[DFT (r2SCAN)] MgZn4SSe4 [R3m], +1.5% biaxial strain in the (10-10) plane: orientationally averaged effective hole mass (harmonic average) = 0.387 mₑ, E(ε) − E(0) = 3.366 meV/atom, direction-averaged in-plane stress σ_ip (positive for tension) = 1.655 GPa
[MACE-MPA-0 (machine-learned potential)] CuCd2InS4 [Cm]: cell volume per atom = 24.1 A^3/atom
[v2-sregTM] CrWO3 [R-3c]: density of states N(E) averaged over approximately E_F ± 0.2 eV = 0.668 states/eV per atom, spin polarisation near the Fermi level = 23.11 %, highest spin magnetic moment among all atomic sites = 3.936 μ_B
[DFT (r2SCAN)] Co2Rh3Al4 [Pmmm] (remark: doubtful: it includes the strain energy of another functional's geometry): E_f = -0.38 eV per atom
[PET-OMat-S (machine-learned potential)] SnSi7C2Ge6 [R3m]: cell volume per atom = 19.7 A^3/atom
[DFT-PBEsol] V5Ir [Cmmm], under an applied pressure of 8 GPa (remark: doubtful: two programs disagree under PBEsol): refractive index at 589 nm = 3.485, extinction coefficient κ (λ = 589 nm) = 4.149, extinction coefficient κ (λ = 193 nm) = 2.610
[DFT-PBEsol] ScMnPd6 [P4/mmm]: elastic constant C44 = 98.12 GPa, Poisson's ratio ν_H in the Hill approximation = 0.326, polycrystalline longitudinal elastic wave velocity v_l = 5.057 km/s, S-wave velocity of the polycrystalline material = 2.570 km/s, θ_D from the mean sound velocity = 349.1 K
[LDA+U] SrMoTeO6 [P312], on the lattice of SrMnTeO6 (remark: doubtful): conduction-band effective mass = 2.35 mₑ
[PET-MAD-S 1.6 (machine-learned potential)] Sn3Zn2CdSe3Te3 [P31m]: arithmetic mean of the Voigt and Reuss shear moduli = 16.10 GPa, VRH-averaged elastic modulus E = 42.43 GPa, Poisson's ratio ν_H in the Hill approximation = 0.317, polycrystalline longitudinal elastic wave velocity v_l = 3.270 km/s, S-wave velocity of the polycrystalline material = 1.692 km/s, θ_D from the mean sound velocity = 181.5 K
[DFT (LDA)] InSeCl7 [P1]: theoretical direct band gap = 2.645 eV
[DFT-PBEsol] MnFe5Pt6 [Cmmm], lattice fixed to that of MnFe5Ni6 (remark: doubtful): average nearest-neighbor distance = 2.462 Å, mean Pt-site bond distance (CN = 12) = 2.482 Å
[PET-MAD-S 1.6 (machine-learned potential)] Cu2InAlS2TeSe [P1]: cell volume per atom = 22.6 A^3/atom
[OFR2] Nb4CrMoB4 [P4/m]: E_f = -0.68 eV per atom
[r2SCAN+D3(BJ)] HfTiSn2Se2Te6 [P1]: E_f = -0.57 eV per atom
[DFT (r2SCAN)] MgZn6Se5Te2 [R3m]: orientationally averaged effective hole mass (harmonic average) = 0.391 mₑ
[N12] C6H7N3O3 [P2_1/c], biaxially strained by -0.8% in the (001) plane: theoretical direct band gap = 3.152 eV